PBEsol run on ZnRuSr₂O₆ in I4/m finished: density of states within about 0.2 eV of the Fermi level = 0.431 states/eV per atom, spin polarisation near the Fermi level = 93.04 %, elastic constant C11 = 224.5 GPa, elastic constant C12 = 86.77 GPa, elastic constant C13 = 122.4 GPa, elastic constant C33 = 217.8 GPa
BLYP run on ZnAu₂Sc₂Mg₃ in P-4m2 finished: density of states within about 0.2 eV of the Fermi level = 0.524 states/eV per atom